Crystal	Space group	System	Functional	Remark	Result
tetragonal PtRh4Mg5(110) surface	No. 123	film thickness 8.7 Å	HSE	-	DOS near EF (about ±0.2 eV) 0.376 states/eV per atom
orthorhombic ordered Hf0.25Ti1.75N(010) surface	No. 44	film thickness 10.4 Å	r²SCAN+SOC	-	DOS near EF (about ±0.2 eV) 0.682 states/eV per atom
MgSnP	-	(100) film, about 9 Å thick (on the ordered crystal's own axes), with Cd for the outermost Mg	GGA-PBEsol	doubtful	DOS near EF (about ±0.2 eV) 0.292 states/eV per atom
tetragonal Ti2As	No. 139	-	HSE	-	DOS near EF (about ±0.2 eV) 0.427 states/eV per atom
rhombohedral CuZr4C2N(11-20) surface	No. 166	film thickness 8.2 Å	LDA	-	DOS near EF (about ±0.2 eV) 0.477 states/eV per atom
Ti3W4	R-3m	(0001) surface, 12.7 Å film	HSE	-	DOS near EF (about ±0.2 eV) 0.457 states/eV per atom
tetragonal Ga3AuSc4(110) surface	No. 123	film thickness 4.7 Å	GGA-PBEsol	-	DOS near EF (about ±0.2 eV) 1.223 states/eV per atom
tetragonal CuNi2(001) surface	No. 141	film thickness 10.5 Å	HISS	-	DOS near EF (about ±0.2 eV) 0.208 states/eV per atom; maximum local spin moment 0.953 Bohr magnetons
tetragonal InPd2Zr3(110) surface	No. 123	film thickness 8.9 Å	r²SCAN+rVV10	-	DOS near EF (about ±0.2 eV) 0.997 states/eV per atom
rhombohedral Ga3ZnCo4(10-10) surface	No. 166	film thickness 3.5 Å	r²SCAN	-	DOS near EF (about ±0.2 eV) 0.514 states/eV per atom; spin polarization ratio near the Fermi energy -5.04 %; maximum local spin moment 1.971 Bohr magnetons
trigonal Cu4PtCo(11-20) surface	No. 164	film thickness 7.8 Å	r²SCAN	-	DOS near EF (about ±0.2 eV) 0.499 states/eV per atom; spin polarization ratio near the Fermi energy -8.86 %; maximum local spin moment 2.058 Bohr magnetons
orthorhombic IrZrP(100) surface	No. 62	film thickness 16.2 Å	optB88-vdW	-	DOS near EF (about ±0.2 eV) 0.341 states/eV per atom
Rh2CoSe6	C2/m	(110) surface, 3.6 Å film	r²SCAN	-	DOS near EF (about ±0.2 eV) 0.416 states/eV per atom; spin polarization ratio near the Fermi energy -10.32 %; maximum local spin moment 1.406 Bohr magnetons
UCuSb2	P4/nmm	-	r²SCAN	-	DOS near EF (about ±0.2 eV) 0.803 states/eV per atom; spin polarization ratio near the Fermi energy 73.48 %; maximum local spin moment 2.417 Bohr magnetons
tetragonal Pt3Mg5(101) surface	No. 140	film thickness 11.7 Å	LDA	doubtful	DOS near EF (about ±0.2 eV) 0.412 states/eV per atom
orthorhombic LaBaSi2	No. 63	-	HSE	-	DOS near EF (about ±0.2 eV) 0.562 states/eV per atom
cubic Mo3Ti(110) surface	No. 225	film thickness 8.8 Å	r²SCAN+SOC	-	DOS near EF (about ±0.2 eV) 0.931 states/eV per atom
tetragonal Ni2Co5Mn3(110) surface	No. 123	film thickness 6.9 Å	GGA-PBEsol	not the ground state	DOS near EF (about ±0.2 eV) 1.226 states/eV per atom; spin polarization ratio near the Fermi energy -36.08 %; maximum local spin moment 3.824 Bohr magnetons
trigonal Al2CuNi3Hf2	No. 156	-	LDA	-	DOS near EF (about ±0.2 eV) 0.486 states/eV per atom
monoclinic RhZrSc4	No. 12	-	GGA-PBEsol	-	DOS near EF (about ±0.2 eV) 0.963 states/eV per atom
rhombohedral Cu5Rh(10-10) surface	No. 155	film thickness 3.8 Å	HSE	-	DOS near EF (about ±0.2 eV) 0.345 states/eV per atom
BaRh2Sb	R-3m	(11-20) surface, 4.5 Å film	GGA-PBEsol	-	DOS near EF (about ±0.2 eV) 0.967 states/eV per atom
Mg5PdAg4	P4/mmm	(110) surface, 9.2 Å film	SOGGA	-	DOS near EF (about ±0.2 eV) 0.446 states/eV per atom
orthorhombic NiHf2C(110) surface	No. 63	film thickness 16.4 Å	LDA	-	DOS near EF (about ±0.2 eV) 0.556 states/eV per atom